Computed values

We ran r2SCAN+rVV10//rev-vdW-DF2 on N2O on ruthenium(0001) with a chd precoverage of 1.9 per nm² (1.59 nm² cell, chd: 1,3-cyclohexadiene) (remark: the same calculation in rev-vdW-DF2 missed its lab check on clean surfaces) and found that its adsorption energy E_ads (negative = bound) is -1.83 eV.

We ran r2SCAN+rVV10//rev-vdW-DF2 on the reaction CH3CH2I* → C2H5* + I* on Ir(111) precovered with 1.9 (EtCp) per nm² (1.61 nm² cell) (remark: the same calculation in rev-vdW-DF2 missed its lab check on clean surfaces' barriers; the clean surface's cell may differ in width; further bonds break past the saddle) and found that its coverage-induced shift of the transition-state energy from its clean-surface value, both relative to the gas phase is 0.44 eV.

We ran GGA-PBEsol on tin-doped HfO2 in the polar Pca2_1 phase, Sn on 6.25% of cation sites ((001) film with ε_xx = ε_yy = -2% in the film plane, one Hf30Sn2O64 SQS supercell, homogeneous reversal via space group Pbcm, O atoms traversing the cation planes) (remark: the same calculation in r2SCAN+rVV10 missed its lab check; real films switch at far lower fields) and found that its homogeneous-switching coercive field from the path's steepest slope, forward is 21.5 MV/cm and its intrinsic coercive field from the maximum slope of the switching path, backward is 21.4 MV/cm.

When the (Zr_{Hf}–O_{i}) defect complex in m-HfO2 (charge +1, spin 1/2, about C1 symmetry, nucleus: Hf with 8 O at 2.06 to 2.58 Å, 2.58 Å from the atom with the most spin) is calculated with DD-PBE0 on HSE06 geometries (remark: this charge is never the stable one; the isotropic part lacks core polarization), the isotropic hyperfine coupling constant of ¹⁷⁷Hf is -4.61 MHz and the ¹⁷⁷Hf dipolar HFC A_dip (A∥ = A_iso + 2A_dip) is -0.18 MHz.

We ran rev-vdW-DF2 on an ordered monolayer of the phosphonic acid C11H23O3P (R-PO(OH)2 → RPO3H* + ½ H2, R = undec-10-enyl) on bare Pt(111) (4.28 molecules per nm², 2 per cell) (remark: this kind of calculation missed its lab check; such tilts were far too large) and found that its mean tilt angle θ of the tails relative to the surface normal is 43 deg.

We ran PW6B95-D3(BJ)//ωB97X-D3(BJ) on the pre-reaction complex of the gas-phase protolysis MoCl3F + HF → MoCl2F2 + HCl (spin multiplicity 3) (remark: not checked against measurements) and found that its ΔH(298 K) relative to separated reactants is -26.9 kJ/mol.

When an O atom (neighbours Zn at 1.93 Å (which has 4 O), Zn at 1.94 Å (4 O), Zn at 1.95 Å (4 O), Zn at 1.97 Å (4 O)) in amorphous ternary oxide containing gallium and zinc in a mole ratio of 1 to 5 (quenched, defect-free, sample ID 7, 1 eV broadening applied, energy calibrant: measured ZnO peak) is calculated with r2SCAN with a full core hole (remark: not checked against measurements; a learned potential made the glass), the X-ray absorption cross section at the single peak of the oxygen K edge is 1.33 Mb.

When an extra Be atom in porous organosilicate glass (SiCOH) with two methyl groups to three Si (net charge 0, mean of per-cell minimum-energy sites) is calculated with r2SCAN meta-GGA (remark: the glass is a bond-switching model), the Bader partial charge of beryllium is 1.75 e and the total magnetic moment is 0.0 Bohr magnetons.

We ran optB86b-vdW on a bilayer of GaSe-type In2SSe (S-In-In-Se from the bottom) midway between AbbA BaaB and AbbA CbbC stacking (stacking listed bottom to top, anions in uppercase) (remark: not checked against measurements; sensitive to the choice of valence shells) and found that its relative energy with respect to AbbA BaaB stacking is 16.36 meV per unit cell and its vdW gap d_vdW (atomic plane to atomic plane) is 3.117 angstrom.

We ran PBEsol ΔSCF on r2SCAN geometries on the (F_{O}–Y_{Zr}) defect complex in ordered Hf0.5Zr0.5O2 (Pc, no. 7) (polar orthorhombic phase, Hf and Zr in alternate (001) planes, charge -2, on the O site with 2 Zr at 2.04 to 2.16 Å and 1 Hf at 2.13 Å, atom: F with 1 Hf at 2.10 Å, 1 Y at 2.19 Å, 1 Zr at 2.32 Å and 5 O at 2.46 to 2.69 Å, part of the defect) (remark: such values missed their lab check, which had only other elements) and found that its F 1s core-level binding energy shift relative to substitutional F on the O site in charge state +1 is -0.70 eV.

We ran PBEsol on rescaled r2SCAN geometries on C bound to the N vacancy in trigonal Nb2N (P-31m, no. 162) (energetically most favorable N site) (remark: not checked against measurements; the lowest interstitial has a host atom off its site, which may take a high barrier to reach; in the undisturbed crystal it would dissolve less, bind to vacancies more strongly and perhaps move faster) and found that its log₁₀ c_v for 50% C trapping at 100 °C (c_v in vacancies per host atom) is -26.7, its log₁₀ c_v for 50% C trapping at 400 °C (c_v in vacancies per host atom) is -14.6 and its log₁₀ c_v for 50% C trapping at 800 °C (c_v in vacancies per host atom) is -9.1.

We ran r2SCAN meta-GGA on an O atom (bonded to 3 In and 1 Ga; 2.73 Å from the defect) at an O vacancy (charge 0; the missing O was bonded to 3 In; nearest metals In at 1.7 Å, In at 2.0 Å, In at 2.2 Å, In at 3.2 Å and In at 3.3 Å) in amorphous ternary oxide containing indium and gallium in a mole ratio of 2 to 1 (remark: such values missed their lab check; a learned potential made the glass) and found that its ¹⁷O NMR quadrupolar coupling parameter C_Q is 2.23 MHz and its η (EFG) is 0.84.